First-principles data

r²SCAN predicts that an O atom (bonded to 2 In, 1 Ga and 1 Zn; 2.74 Å from the defect) at an O vacancy (charge 0; the missing O was bonded to 1 In, 1 Ga and 1 Zn; nearest metals Ga at 1.5 Å, Zn at 1.8 Å, In at 1.8 Å, In at 3.4 Å and Zn at 3.4 Å) in melt-quenched amorphous InGaZnO₄ (quench rate 3 K/ps) (remark: such values missed their lab check; a learned potential made the glass) has a quadrupole coupling C_Q of ¹⁷O of 4.74 MHz and a field-gradient asymmetry η of 0.55.